[r2SCAN] Sc6P2SeS3 (space group C2/m): average volume per atom = 19 Å³/atom
[r²SCAN+rVV10] C8H12N2O8Zn (space group P2_1/c, No. 14): average volume per atom = 9 Å³/atom
[r2SCAN] Sc2S3 (space group R-3c): average volume per atom = 21 Å³/atom
[r2SCAN] MoSnSb (space group Fddd, No. 70): average volume per atom = 21 Å³/atom
[r2SCAN] CaPt2 (space group P63/mmc): average volume per atom = 19 Å³/atom
[r²SCAN+U] NaGdCoWO6 (space group P2_1, No. 4): average volume per atom = 12 Å³/atom
[r²SCAN+rVV10] C15H10ClFO3S (space group P-1, No. 2): average volume per atom = 10 Å³/atom
[r2SCAN] Ni7GaSb2 (space group I4/mmm, No. 139): average volume per atom = 14 Å³/atom
[r²SCAN+rVV10] Ba4SbP (space group C2/c): average volume per atom = 41 Å³/atom
[r2SCAN] CaY2Si2 (space group P4/mbm): average volume per atom = 24 Å³/atom
[r2SCAN] CaPd2In7 (space group I4/mmm): average volume per atom = 23 Å³/atom
[r²SCAN+U] Ca2ZnFeSi4O12 (space group C2, No. 5): average volume per atom = 11 Å³/atom
[r2SCAN] CaPdUO6 (space group P-31c, No. 163): average volume per atom = 14 Å³/atom
[r2SCAN] Ti8Ge2Sb (space group C2/m, No. 12): average volume per atom = 17 Å³/atom
[r²SCAN+rVV10] Ba3Ag2 (space group I4/mmm, No. 139): average volume per atom = 39 Å³/atom
[r²SCAN+rVV10] C16H20MnN10O4S2 (space group P-1, No. 2): average volume per atom = 10 Å³/atom